First-principles data

HSE06 predicts that the neutral copper interstitial (Cu$_{i}$) in Ga$_{4}$Al$_{3}$Sb$_{7}$ [R3, rhombohedral] (28-atom cell) has a calculated largest spacing between adjacent energy levels near the Fermi level of 1.027 eV and a calculated gap between the highest occupied and lowest unoccupied levels of 0.000 eV.
BLYP gives MnIn$_{2}$HfO$_{6}$ [R3, rhombohedral] a calculated gap between the highest occupied and lowest unoccupied levels of 0.278 eV.
PBEsol gives the neutral hydrogen interstitial (H$_{i}$) in CuCrO$_{2}$ [C2/m, monoclinic] (32-atom cell) a total magnetic moment per cell of 1 μB and a largest local magnetic moment (spin contribution) of 2.683 μB.
r²SCAN+SOC gives Ti5W [Cmmm] a mean atomic volume of 17.0 Å^3/atom.